Computed values

1. rutile GeO₂ (space group No. 136), substitutional mercury impurity at the germanium site, lowest formation energy configuration for each q: hybrid DFT (HSE06) (remark: the supercell may bias an open shell's anisotropy; it may have changed its form; not checked against measurements) thermodynamic transition level ε(0/-1) relative to the valence band maximum under -2% biaxial strain in the (001) plane 1.810 eV